Relaxed structures from a DFT study of the aqueous cleavage of the Ge-N bond of GeF3-NHGe(OH)3 (a cluster model of the oxidised surface of a nitride of Ge) by HF; 3 further explicit waters

They can include metastable forms and fragments. Learned potentials proposed many of the starting structures.

The reactants' complex (4 F, 2 Ge, 11 H, 1 N and 6 O atoms, singlet), relaxed in B3LYP-D4 in a continuum of water:
24
pbc="F F F"
O 2.835 0.803 1.533
Ge 1.458 0.282 0.545
O 0.913 1.689 -0.396
O 0.304 -0.347 1.719
N 1.852 -1.124 -0.578
Ge 1.226 -2.776 -0.461
F -0.494 -2.97 -0.741
F 1.413 -3.539 1.091
F 1.947 -3.867 -1.604
F -0.546 0.889 -2.518
O -2.02 -0.597 -1.36
O -2.195 0.509 1.075
O -1.247 3.018 0.777
H 3.604 1.068 1.001
H 0.426 1.424 -1.214
H -0.634 -0.093 1.523
H 2.429 -0.94 -1.403
H -1.189 0.229 -2.029
H -1.57 -1.448 -1.213
H -2.156 -0.209 -0.452
H -2.965 0.406 1.654
H -1.99 1.481 1.035
H -0.406 2.663 0.408
H -0.996 3.447 1.609

The products' complex (4 F, 2 Ge, 11 H, 1 N and 6 O atoms, singlet), relaxed in B3LYP-D4 in a continuum of water:
24
pbc="F F F"
O -1.851 1.223 -1.488
Ge -1.385 -0.471 -1.456
O -2.078 -1.294 -2.852
O -1.88 -1.406 -0.06
N 0.54 -0.53 -1.583
Ge 0.777 2.393 1.367
F 1.174 0.856 2.182
F 0.142 3.032 2.937
F 1.488 1.696 -0.163
F 2.058 3.61 1.373
O 0.056 -1.642 1.803
O -0.767 2.665 0.516
O 1.426 -2.843 -0.268
H -1.439 1.749 -0.751
H -2.05 -0.758 -3.662
H -1.193 -1.469 0.658
H 0.951 0.27 -1.061
H 0.928 -1.42 -1.179
H -0.179 -2.041 2.655
H 0.451 -0.772 2.012
H -1.439 3.034 1.116
H 0.843 -0.455 -2.562
H 1.044 -2.533 0.585
H 2.382 -2.895 -0.118

An intermediate (4 F, 2 Ge, 11 H, 1 N and 6 O atoms, singlet), relaxed in B3LYP-D4 in a continuum of water:
24
pbc="F F F"
O 0.035 -0.553 1.898
Ge 0.652 -1.648 0.654
O 2.394 -1.624 0.385
O 0.317 -3.313 1.134
N -0.242 -1.247 -0.986
Ge 0.157 0.477 -2.004
F 0.515 2.018 -2.866
F -1.474 0.322 -2.773
F 1.718 0.624 -1.053
F 0.965 -0.517 -3.282
O 0.882 2.036 1.488
O -0.704 1.536 -0.59
O -2.478 0.347 0.898
H 0.397 0.365 1.82
H 2.619 -0.836 -0.148
H -0.585 -3.444 1.47
H -0.052 -2.011 -1.647
H 0.63 2.725 2.124
H -0.067 1.832 0.122
H 1.828 2.168 1.315
H -1.256 -1.282 -0.813
H -1.789 -0.039 1.48
H -2.986 0.951 1.462
H -1.477 1.112 -0.086

An intermediate (4 F, 2 Ge, 11 H, 1 N and 6 O atoms, singlet), relaxed in B3LYP-D4 in a continuum of water:
24
pbc="F F F"
O -1.811 0.894 -2.177
Ge -1.976 0.129 -0.599
O -3.516 -0.729 -0.461
O -1.937 1.255 0.778
N -0.506 -1.021 -0.262
Ge 1.336 -0.785 -1.163
F 2.962 -0.622 -1.946
F 0.478 -0.37 -2.75
F 2.101 -1.298 0.442
F 1.23 -2.545 -1.621
O 0.529 1.713 1.6
O 1.307 1.01 -0.654
O 1.278 -0.395 2.851
H -0.969 0.592 -2.593
H -3.766 -1.19 -1.281
H -2.615 1.951 0.745
H -0.347 -1.03 0.755
H -0.795 -1.978 -0.498
H -0.458 1.637 1.447
H 0.802 0.929 2.203
H 2.063 1.495 -1.02
H 0.93 1.463 0.652
H 1.681 -0.824 2.063
H 2.001 -0.281 3.489

An intermediate (4 F, 2 Ge, 11 H, 1 N and 6 O atoms, singlet), relaxed in B3LYP-D4 in a continuum of water:
24
pbc="F F F"
O 1.104 0.301 -2.122
Ge 1.097 1.435 -0.71
O 1.654 3.051 -1.187
O 2.339 0.963 0.457
N -0.632 1.288 -0.171
Ge -1.287 1.098 1.51
F 0.032 2.078 2.289
F -0.827 -0.283 2.561
F -2.493 2.189 2.221
F -2.701 0.057 0.91
O 0.4 -1.998 -1.057
O 1.327 -1.511 1.32
O -2.125 -1.957 -0.809
H 1.934 0.309 -2.628
H 1.002 3.522 -1.732
H 2.124 0.084 0.843
H -1.216 0.84 -0.878
H -2.381 -1.23 -0.196
H 0.77 -1.876 -0.116
H 0.686 -1.177 -1.573
H 1.81 -2.21 1.788
H 0.593 -1.239 1.907
H -0.638 -1.974 -0.98
H -2.573 -1.76 -1.647

An intermediate (4 F, 2 Ge, 11 H, 1 N and 6 O atoms, singlet), relaxed in B3LYP-D4 in a continuum of water:
24
pbc="F F F"
O 1.227 -0.172 3.167
Ge 0.29 -0.367 1.692
O 0.575 -1.935 0.953
O -1.363 0.026 2.123
N 0.887 0.989 0.425
Ge 2.249 0.573 -0.871
F 2.951 -1.025 -1.121
F 3.52 0.936 0.359
F 2.802 1.889 -1.9
F 0.956 0.151 -2.087
O -1.404 1.984 -0.823
O -2.737 -0.34 -0.189
O -0.788 -1.847 -1.387
H 2.161 -0.419 3.063
H 0.081 -2.033 0.095
H -1.973 -0.112 1.35
H 1.242 1.77 0.995
H 0.03 1.36 -0.076
H -2.027 1.242 -0.642
H -1.751 2.732 -0.314
H -2.179 -0.986 -0.685
H -3.658 -0.622 -0.296
H -0.207 -1.198 -1.835
H -0.883 -2.597 -1.995

An intermediate (4 F, 2 Ge, 11 H, 1 N and 6 O atoms, singlet), relaxed in B3LYP-D4 in a continuum of water:
24
pbc="F F F"
O -1.577 -0.926 -0.057
Ge 0.037 -1.584 -0.461
O 0.618 -2.018 1.176
O -0.102 -3.012 -1.504
N 1.09 -0.434 -1.387
Ge 1.837 1.163 -0.957
F 1.364 2.62 -1.853
F 2.931 1.373 0.425
F 3.263 0.963 -2.06
F -2.337 -0.61 2.27
O 0.35 0.396 2.535
O 0.437 1.709 0.313
O -1.939 1.61 -0.913
H -1.768 -0.054 -0.491
H 1.489 -2.448 1.159
H -0.562 -3.749 -1.07
H 1.605 -0.903 -2.135
H -2.716 2.068 -0.555
H -2.027 -0.766 1.34
H 0.597 -0.498 2.205
H 0.385 1.212 1.208
H -0.594 0.292 2.755
H -1.903 1.846 -1.855
H -0.475 1.751 -0.088

An intermediate (4 F, 2 Ge, 11 H, 1 N and 6 O atoms, singlet), relaxed in B3LYP-D4 in a continuum of water:
24
pbc="F F F"
O -2.184 -0.076 1.922
Ge -1.822 0.184 0.239
O -1.368 -1.256 -0.706
O -3.182 1.089 -0.416
N -0.19 1.194 0.045
Ge 0.606 1.408 -1.692
F 0.385 3.19 -1.652
F -0.452 1.265 -3.089
F 2.348 1.597 -1.833
F 1.564 0.124 1.609
O -0.102 -1.123 3.155
O 0.923 -0.497 -1.846
O 2.666 -1.261 -0.226
H -1.424 -0.52 2.417
H -2.115 -1.805 -1.001
H -3.11 1.239 -1.374
H -0.367 2.137 0.421
H 2.301 -0.779 0.579
H 0.557 0.745 0.707
H 0.606 -0.7 2.592
H 0.099 -1.004 -1.62
H -0.017 -2.077 3.004
H 2.595 -2.208 -0.031
H 1.683 -0.863 -1.203

An intermediate (4 F, 2 Ge, 11 H, 1 N and 6 O atoms, singlet), relaxed in B3LYP-D4 in a continuum of water:
24
pbc="F F F"
O 2.678 1.98 1.004
Ge 1.238 1.092 0.501
O 1.48 -0.654 0.341
O 0.01 1.652 1.615
N 0.824 1.523 -1.318
Ge -0.708 0.594 -2.323
F 0.09 1.151 -3.809
F -1.788 1.744 -1.511
F -2.097 -0.025 -3.288
F -2.383 0.452 1.539
O -0.372 -1.022 -1.664
O 0.309 -2.264 2.171
O -1.875 -1.68 0.601
H 3.473 1.734 0.501
H 1.126 -1.203 1.09
H -0.868 1.202 1.538
H 0.655 2.535 -1.39
H 1.679 1.352 -1.867
H 0.407 -1.04 -1.056
H -2.184 -0.491 1.117
H 0.673 -3.162 2.233
H -1.462 -1.506 -0.278
H -1.133 -2.009 1.166
H 0.229 -1.955 3.088

An intermediate (4 F, 2 Ge, 11 H, 1 N and 6 O atoms, singlet), relaxed in B3LYP-D4 in a continuum of water:
24
pbc="F F F"
O 0.62 -2.23 -0.445
Ge -0.799 -1.601 0.413
O -2.11 -2.501 -0.35
O -0.819 -1.862 2.15
N -0.975 0.267 0.04
Ge 0.606 1.548 0.121
F 2.001 2.695 0.128
F 1.718 0.122 0.388
F -0.533 2.87 -0.39
F 0.528 0.007 3.524
O 0.275 1.78 1.94
O 0.935 1.263 -1.817
O 0.662 -1.016 -2.942
H 1.398 -1.689 -0.201
H -2.969 -2.37 0.085
H -0.298 -1.199 2.666
H -1.684 0.649 0.68
H -1.386 0.352 -0.899
H 0.696 2.587 2.278
H 0.444 0.786 2.841
H 0.478 1.922 -2.368
H 0.599 -1.631 -2.176
H -0.189 -1.09 -3.402
H 0.804 0.342 -2.265
